PBEsol run on Cu5Si (space group Cmmm) finished: ΔHf = -0.08 eV/atom
rMS-RPBEl run on AgHgPSe4 (space group Pc) finished: hole conductivity effective mass (directional harmonic mean) = 0.722 m0
HSE06 run on Ga2In2Y (space group I4/mmm, No. 139) finished: cell volume per atom = 24.0 Å3/atom
SCAN run on SrPbFeNbO6 (space group F-43m) (remark: not the ground state) finished: cell volume per atom = 12.6 Å3/atom